First-principles data

Formula & Symmetry & System & Theory & Remark & Result \\
\hline
OsAl & Pm-3m & V_Al–N complex, N next to 2 Al and 3 Os, one Os atom moved from its own site to a site of Al & DFT-r2SCAN & - & smallest ħω of the three localized N modes in a rigid host lattice 56 meV; N vibrational energy ħω (middle of three modes, frozen host lattice) 66 meV; energy of the highest of the three local vibrational modes of N in a frozen host lattice 102 meV \\
bare Pnma-NiSi(010) (shortest cell edge along b) & - & Br atom (in Br3Si; bonded to Si, and to Ni of the surface) of reacted SiBr4 (split into Br3Si (on Ni and Si) and Br (on Si)), coverage 0.89 per nm² & r2SCAN ΔSCF on r2SCAN+rVV10 geometries & not checked against measurements; the thin slab distorts; the surface is metastable, as it has a lower form; other products may be lower & Br 3d5/2 XPS chemical shift referenced to Br bonded to Si in the free SiBr$_4$ molecule after addition of the adsorbate-free surface's work function -2.12 eV; initial-state contribution to the Br 3d5/2 core-level shift relative to Br bonded to Si in gas-phase SiBr$_4$, with the work function of the adsorbate-free surface added 0.22 eV; final-state relaxation contribution to the Br 3d5/2 chemical shift from bromine bonded to silicon in the free SiBr$_4$ molecule, vacuum-referenced by adding the adsorbate-free surface's work function -2.34 eV \\
SiH$_3$OH* on W(110) & - & - & rev-vdW-DF2 & this method missed its lab check on binding energies; some starts fell apart, so it may be short-lived & harmonic Gibbs free energy of adsorption at 10 Pa and 200 °C -1.58 eV; harmonic Gibbs free energy of adsorption at 10 Pa and 300 °C -1.31 eV; harmonic Gibbs free energy of adsorption at 10 Pa and 400 °C -1.05 eV \\
amorphous phase of In-Ga-Zn-O with 3:1:1 cation stoichiometry & - & O atom (bonded to 1 In, 1 Ga and 1 Zn; 2.19 Å from the defect) at interstitial H (charge -1; as H on metal; nearest metals Zn at 1.7 Å, In at 1.9 Å, Zn at 2.5 Å, Ga at 3.0 Å and In at 3.1 Å) & DFT-r2SCAN & such values missed their lab check; a learned potential made the glass; usually not the lowest form at this charge & C_Q(¹⁷O) 5.07 MHz; asymmetry parameter η of the electric field gradient tensor 0.84 \\